Hf1 O2 in Pca21, #29, pair made of Ti replacing Hf and C replacing O, most stable configuration of each charge state
functional: r²SCAN
remark: the pair may not be bound; its two charges lie on unlike sites or axes; not checked against measurements
(3-/2-) defect level above the top of the valence band: 4.38 eV
rate of change with pressure of ET − EV for the (-2/-3) level: 40 meV/GPa
rate of change with pressure of EC − ET for the (-2/-3) level: -29 meV/GPa

c-Si, pair made of an interstitial C atom and a Ga substitutional, total magnetization (μB): 1 for q = 0, 0 for q = -1, metastable minimum for q = 0
functional: HISS
remark: this method missed its lab check
(-/0) defect level above the top of the valence band: 0.89 eV
(-/0) defect level below the bottom of the conduction band: 0.53 eV

sapphire (Al2O3), pair made of a missing O atom and F replacing O, most stable configuration of each charge state
functional: DD-r²SCAN
remark: not checked against measurements
(-/0) defect level above the top of the valence band: 8.54 eV
rate of change with pressure of ET − EV for the (0/-1) level: 29 meV/GPa
rate of change with pressure of EC − ET for the (0/-1) level: 22 meV/GPa

4H-SiC, Zn replacing C, substitutional site 2b, coordination number 4 with Si ligands, mean bond length at the site 1.88 Å
functional: HSE
remark: the host's gap may be too narrow
(2-/-) defect level above the top of the valence band: 2.75 eV
(2-/-) defect level below the bottom of the conduction band: 0.39 eV